{"compound": "MnIr4 intermetallic", "space_group": "#87", "system": "double counting: following, kelvin: 600", "method": "r2SCAN+DMFT at 600 K", "magnetic ions' share of the states at the poorer edge of the gap by DMFT, taken as 0 if there is no gap or a wide band sets it [%]": 0.00}
{"compound": "yttrium mercury oxide (Y2HgO4)", "space_group": "#12", "method": "HSE06 hybrid DFT", "theoretical least direct gap [eV]": 3.82}
{"compound": "Ca3LaCr2Ti2O12 (112) surface", "space_group": "#1", "method": "r2SCAN meta-GGA", "surface energy [J/m2]": 1.32}
{"compound": "Mn2O(PO4)", "space_group": "#15", "method": "PBEsol+DMFT at 600 K, paramagnetic", "largest instantaneous local moment along one axis by DMFT [μB]": 4.85, "paramagnet's largest lasting local moment along one axis by DMFT [μB]": 4.84, "gap of the paramagnet by DMFT [eV]": 2.55}
{"compound": "ilmenite-type ZnTiO3", "space_group": "R-3", "method": "r2SCAN meta-GGA", "volume [Å³/atom]": 10.3}
{"compound": "cooperite (platinum monosulfide)", "method": "r2SCAN meta-GGA", "theoretical band gap [eV]": 0.79, "experiment": "optical gap = 0.8 eV (298 K)"}
{"compound": "iron gallium silicide (Fe3GaSi2)", "space_group": "#191", "method": "r2SCAN+rVV10", "largest atomic moment [μB]": 2.00, "magnetisation [T]": 0.00, "size of the spin polarisation at Fermi level [%]": 0.00, "lead of parallel spins over the best other order [meV per magnetic atom]": -43}
{"compound": "MgCu2-type SrAl2", "space_group": "Fd-3m", "system": "(311) surface", "method": "r2SCAN meta-GGA", "work function [eV]": 3.04}
{"compound": "Cs2GeSe3", "space_group": "C2/m", "method": "r2SCAN+rVV10", "net magnetic moment [μB/atom]": 0.00}
{"compound": "titanium indium antimonide (Ti6InSb)", "space_group": "#38", "method": "r2SCAN meta-GGA", "formation energy [eV/atom]": -0.32}
{"compound": "K3YF6", "space_group": "P21/c", "method": "r2SCAN+rVV10", "net magnetic moment [μB/atom]": 0.00}
{"compound": "copper magnesium tin telluride (Cu2MgSnTe4)", "space_group": "#121", "method": "HSE06 hybrid DFT", "theoretical band gap [eV]": 0.91}
{"compound": "lutetium nickel arsenide (LuNi4As2)", "space_group": "#136", "system": "(201) face, no spin", "method": "r2SCAN meta-GGA", "work function [eV]": 4.32}
{"compound": "C14H12N4S2F2 (01-1) surface", "space_group": "#2", "method": "r2SCAN+rVV10", "surface energy [J/m2]": 0.12}
{"compound": "calcium magnesium oxide (Ca2MgO3)", "space_group": "#164", "method": "r2SCAN meta-GGA", "shear modulus [GPa]": 83, "Young's modulus [GPa]": 205}
{"compound": "Cu2MgSiTe3S", "space_group": "Cm", "method": "a photovoltaic cell's simulation (drift-diffusion, with HSE06's gap and AMSET on r2SCAN's bands)", "cell efficiency under the laser at 638 nm [%]": 49.5, "fill factor under the laser at 638 nm [%]": 82, "short-circuit current per watt under the laser at 638 nm [mA/W]": 492, "open-circuit voltage under the laser at 638 nm [V]": 1.22}